Computed values

Within rev-vdW-DF2, P (phosphorus) (Cmce) (A17 structure with a shortest and b longest, pulled along [100], remaining stresses zero) (remark: the same calculation in r2SCAN+rVV10 missed its lab check; in r2SCAN+rVV10 an instability sets in before the peak) is found to have a theoretical tensile strength, taken at the first true-stress peak of 17.5 GPa.
Within r2SCAN+rVV10, interstitial Nb inside the layer in free-standing monolayer 2H-MoS2 (remark: the same atoms are lower as another defect; such values missed their lab check) is found to have an acceptor ionization energy (0/-1) of 1.18 eV, a (0/-1) defect level below the bottom of the conduction band of 0.59 eV and a vacuum-referenced (0/-1) charge transition level of -4.98 eV.
the reaction ZrBr$_{2}$(a) + H(a) → ZrBr(a) + HBr(a) on Al-terminated (110) D0₂₃-ZrAl$_{3}$ was studied in RPBE//rev-vdW-DF2 (remark: this method puts whole depositions too far uphill), where its surface reaction energy ΔE, each adsorbate in its own cell equals 1.78 eV.
the gas-phase dissociation SiCl3(hmds) → SiCl3 + hmds (hmds: bis(trimethylsilyl)amido) was studied in B2GP-PLYP-D3(BJ)//ωB97X-D3(BJ) (remark: not checked against measurements), where its bond dissociation energy D_0 equals 4.91 eV.